Q: What does HSE06 give for a Si atom (bonded to 2 O at 1.56 to 1.57 Å and 1 C at 1.80 Å; 2.2 Å from the defect's centre; 0.9 Å into the amorphous SiO2 from the interface at the C face (000-1) of 4H-SiC) at an O vacancy (charge +2; 1.5 Å into the amorphous SiO2 from the interface at the C face (000-1) of 4H-SiC) in a stack of nitrided SiO₂ layer on the basal faces of 4H-SiC (remark: one small model of the interface)?
A: The intrinsic-atomic-orbital (IAO) charge of Si (ground state) is 1.62 e.